DFT-r2SCAN gives intermetallic LaMn2Ir3 (#191) a N(E_F) with SOC of 0.52 per eV per atom and a SOC-corrected cohesive energy of 5.46 eV atom⁻¹.
r²SCAN+rVV10 predicts that C14H12CuN6NiO2 (C2/c) has a number of electrons in occupied 2p states per O atom of 5.0, a DOS-weighted average of E − E_VBM over occupied O 2p states of -4.27 eV, a number of electrons in occupied 2p states per N atom of 3.7, a DOS-weighted average of E − E_VBM over occupied N 2p states of -4.08 eV, a number of electrons in occupied 1s states per H atom of 0.6 and a DOS-weighted average of E − E_VBM over occupied H 1s states of -6.46 eV.
r²SCAN+rVV10 predicts that Pd2InTe3 (palladium indium telluride) (#164) has a barycentre of the filled part of the Te 5s band referenced to the Fermi energy of -11.80 eV, a number of electrons in occupied 5p states per Te atom of 4.1 and a barycentre of the filled part of the Te 5p band referenced to the Fermi energy of -3.51 eV.
r²SCAN+U gives ZnNiSnF6 (P312) a zinc electric field gradient (V_zz) of 1.09 ×10²¹ V/m², a η_Q(Zn) of 0.00, an absolute value of eQV_zz/h at the zinc nucleus of 3.21 MHz, a highest zero-field quadrupole resonance frequency of the Zn nuclei of 0.962 MHz, a nickel electric field gradient (V_zz) of 0.169 ×10²¹ V/m² and a η_Q(Ni) of 0.01.
r²SCAN+U predicts that Cs3KPu2Br9 (cesium potassium plutonium bromide) (#2) has a Bader volume averaged over Cs sites of 45.4 Å3, a Bader volume averaged over K sites of 20.2 Å3, a Bader volume averaged over Pu sites of 23.0 Å3 and a Bader volume averaged over Br sites of 46.1 Å3.
r²SCAN+rVV10 gives TlAg2TeBr8 (#10) a volume per atom of 30.8 A^3/atom.
r²SCAN+rVV10 predicts that intermetallic HgBi2 (#139) has a density of 11 g/cc.
DFT-r2SCAN gives Y3Zn4Sn4 (Immm) an imaginary part of the interband dielectric function at 3 eV of 18 and an imaginary part of the interband dielectric function at 5 eV of 8.0.